Calculated properties

Pa₂Co₆B (protactinium cobalt boride) (Fm-3m)
functional: r2SCAN
ratio of the second-greatest to the greatest of the three principal plasma energies: 1
share of sunlight that a flat surface absorbs: 46 %
transmittance of daylight through a film 200 nm thick: 0.00 %
plasmonic quality −ε1/ε2 at 555 nm: 0.00
reflectance at 555 nm: 52 %
contrast of the reflectance between polarisations at 555 nm: 0 points

Ti₄AsN₃ (P6₃/mmc)
functional: r2SCAN
ratio of the second-greatest to the greatest of the three principal plasma energies: 0.96
share of sunlight that a flat surface absorbs: 34 %
transmittance of daylight through a film 10 nm thick: 28 %
plasmonic quality −ε1/ε2 at 633 nm: 0.722
reflectance at 633 nm: 69 %
contrast of the reflectance between polarisations at 633 nm: 5 points

GeSb₃Se₆ (R3)
functional: r2SCAN
ratio of the second-greatest to the greatest of the three principal plasma energies: 1
share of sunlight that a flat surface absorbs: 60 %
plasmonic quality −ε1/ε2 at 1064 nm: 0.00
reflectance at 1064 nm: 33 %
contrast of the reflectance between polarisations at 1064 nm: 3 points

Mn-Ga compound Mn₂Ga₅ (P4/mbm)
functional: r2SCAN
ratio of the second-greatest to the greatest of the three principal plasma energies: 0.84
share of sunlight that a flat surface absorbs: 38 %
transmittance of daylight through a film 10 nm thick: 21 %
plasmonic quality −ε1/ε2 at 633 nm: 0.22
reflectance at 633 nm: 61 %
contrast of the reflectance between polarisations at 633 nm: 13 points

Ti₄SiN₂ (Cmcm)
functional: r2SCAN
ratio of the second-greatest to the greatest of the three principal plasma energies: 0.75
share of sunlight that a flat surface absorbs: 43 %
transmittance of daylight through a film 10 nm thick: 28 %
plasmonic quality −ε1/ε2 at 633 nm: 0.09
reflectance at 633 nm: 55 %
contrast of the reflectance between polarisations at 633 nm: 3 points

κ-Hf₉W₄S
functional: r2SCAN
ratio of the second-greatest to the greatest of the three principal plasma energies: 0.84
share of sunlight that a flat surface absorbs: 44 %
transmittance of daylight through a film 200 nm thick: 0.00 %
plasmonic quality −ε1/ε2 at 555 nm: 0.00
reflectance at 555 nm: 54 %
contrast of the reflectance between polarisations at 555 nm: 0 points

LaYCu10 (Pmmm)
functional: r2SCAN
ratio of the second-greatest to the greatest of the three principal plasma energies: 0.59
share of sunlight that a flat surface absorbs: 31 %
transmittance of daylight through a film 200 nm thick: 0.00 %
plasmonic quality −ε1/ε2 at 555 nm: 0.43
reflectance at 555 nm: 55 %
contrast of the reflectance between polarisations at 555 nm: 15 points

PrNiSb (P63/mmc)
functional: r2SCAN
ratio of the second-greatest to the greatest of the three principal plasma energies: 1
share of sunlight that a flat surface absorbs: 54 %
transmittance of daylight through a film 200 nm thick: 0.00 %
plasmonic quality −ε1/ε2 at 555 nm: 0.00
reflectance at 555 nm: 36 %
contrast of the reflectance between polarisations at 555 nm: 15 points

UNiGe (uranium nickel germanide) (Pnma)
functional: r2SCAN
ratio of the second-greatest to the greatest of the three principal plasma energies: 0.76
share of sunlight that a flat surface absorbs: 47 %
transmittance of daylight through a film 10 nm thick: 21 %
plasmonic quality −ε1/ε2 at 555 nm: 0.00
reflectance at 555 nm: 51 %
contrast of the reflectance between polarisations at 555 nm: 6 points

Au5Si2 (Cmcm)
functional: r2SCAN
ratio of the second-greatest to the greatest of the three principal plasma energies: 0.99
share of sunlight that a flat surface absorbs: 28 %
transmittance of daylight through a film 200 nm thick: 0.00 %
plasmonic quality −ε1/ε2 at 555 nm: 0.81
reflectance at 555 nm: 65 %
contrast of the reflectance between polarisations at 555 nm: 9 points

1T'-TaTe₂ (C2/m)
functional: r2SCAN
ratio of the second-greatest to the greatest of the three principal plasma energies: 0.42
share of sunlight that a flat surface absorbs: 56 %
plasmonic quality −ε1/ε2 at 1550 nm: 0.00
reflectance at 1550 nm: 58 %
contrast of the reflectance between polarisations at 1550 nm: 28 points

Pt-Cu compound Pt₂Cu₃ (R-3m)
functional: r2SCAN
ratio of the second-greatest to the greatest of the three principal plasma energies: 1
share of sunlight that a flat surface absorbs: 27 %
transmittance of daylight through a film 10 nm thick: 27 %
plasmonic quality −ε1/ε2 at 633 nm: 0.96
reflectance at 633 nm: 72 %
contrast of the reflectance between polarisations at 633 nm: 0 points

ZrTaN (zirconium tantalum nitride) (P4/nmm)
functional: r2SCAN
ratio of the second-greatest to the greatest of the three principal plasma energies: 1
share of sunlight that a flat surface absorbs: 41 %
transmittance of daylight through a film 10 nm thick: 31 %
plasmonic quality −ε1/ε2 at 633 nm: 0.31
reflectance at 633 nm: 59 %
contrast of the reflectance between polarisations at 633 nm: 5 points

Ta-Nb-W compound Ta₂Nb₅W₅ (C2/m)
functional: r2SCAN
ratio of the second-greatest to the greatest of the three principal plasma energies: 0.79
share of sunlight that a flat surface absorbs: 34 %
transmittance of daylight through a film 200 nm thick: 0.00 %
plasmonic quality −ε1/ε2 at 555 nm: 0.02
reflectance at 555 nm: 55 %
contrast of the reflectance between polarisations at 555 nm: 2 points

BiIn₂Te₃ (bismuth indium telluride) (P-3m1)
functional: r2SCAN+rVV10
ratio of the second-greatest to the greatest of the three principal plasma energies: 0.98
share of sunlight that a flat surface absorbs: 36 %
transmittance of daylight through a film 10 nm thick: 16 %
plasmonic quality −ε1/ε2 at 633 nm: 0.23
reflectance at 633 nm: 68 %
contrast of the reflectance between polarisations at 633 nm: 1 points

Y₂PtGe (yttrium platinum germanide) (Amm2)
functional: r2SCAN
ratio of the second-greatest to the greatest of the three principal plasma energies: 0.64
share of sunlight that a flat surface absorbs: 48 %
transmittance of daylight through a film 10 nm thick: 26 %
plasmonic quality −ε1/ε2 at 633 nm: 0.00
reflectance at 633 nm: 50 %
contrast of the reflectance between polarisations at 633 nm: 11 points

La₃Cu₂Ge₄ (lanthanum copper germanide) (C2/m)
functional: r2SCAN
ratio of the second-greatest to the greatest of the three principal plasma energies: 0.92
share of sunlight that a flat surface absorbs: 51 %
transmittance of daylight through a film 10 nm thick: 31 %
plasmonic quality −ε1/ε2 at 633 nm: 0.00
reflectance at 633 nm: 47 %
contrast of the reflectance between polarisations at 633 nm: 10 points

inverse Heusler Fe₂CoSi (F-43m)
functional: r2SCAN
ratio of the second-greatest to the greatest of the three principal plasma energies: 1
share of sunlight that a flat surface absorbs: 43 %
transmittance of daylight through a film 10 nm thick: 14 %
plasmonic quality −ε1/ε2 at 633 nm: 0.00
reflectance at 633 nm: 61 %
contrast of the reflectance between polarisations at 633 nm: 0 points

Ni₂Zn₂Ge (nickel zinc germanide) (P-3m1)
functional: r2SCAN
ratio of the second-greatest to the greatest of the three principal plasma energies: 1
share of sunlight that a flat surface absorbs: 40 %
transmittance of daylight through a film 200 nm thick: 0.00 %
plasmonic quality −ε1/ε2 at 555 nm: 0.13
reflectance at 555 nm: 50 %
contrast of the reflectance between polarisations at 555 nm: 0 points

Sc₄CoGe₈ (scandium cobalt germanide) (Pmm2)
functional: r2SCAN
ratio of the second-greatest to the greatest of the three principal plasma energies: 0.88
share of sunlight that a flat surface absorbs: 41 %
transmittance of daylight through a film 10 nm thick: 23 %
plasmonic quality −ε1/ε2 at 633 nm: 0.00
reflectance at 633 nm: 52 %
contrast of the reflectance between polarisations at 633 nm: 2 points

half-Heusler ScPtBi
functional: r2SCAN+rVV10
remark: only rough, in a semimetal
ratio of the second-greatest to the greatest of the three principal plasma energies: 1

TiW3 (Immm)
functional: r2SCAN
ratio of the second-greatest to the greatest of the three principal plasma energies: 0.96
share of sunlight that a flat surface absorbs: 37 %
transmittance of daylight through a film 200 nm thick: 0.00 %
plasmonic quality −ε1/ε2 at 555 nm: 0.00
reflectance at 555 nm: 56 %
contrast of the reflectance between polarisations at 555 nm: 4 points

Fe-Ni compound Fe₂Ni₃ (I4/mmm)
functional: r2SCAN
ratio of the second-greatest to the greatest of the three principal plasma energies: 1
share of sunlight that a flat surface absorbs: 33 %
transmittance of daylight through a film 200 nm thick: 0.00 %
plasmonic quality −ε1/ε2 at 555 nm: 0.43
reflectance at 555 nm: 66 %
contrast of the reflectance between polarisations at 555 nm: 3 points

Nb₂RuB₂ (niobium ruthenium boride) (P4/mnc)
functional: r2SCAN
ratio of the second-greatest to the greatest of the three principal plasma energies: 1
share of sunlight that a flat surface absorbs: 42 %
transmittance of daylight through a film 10 nm thick: 19 %
plasmonic quality −ε1/ε2 at 633 nm: 0.00
reflectance at 633 nm: 54 %
contrast of the reflectance between polarisations at 633 nm: 6 points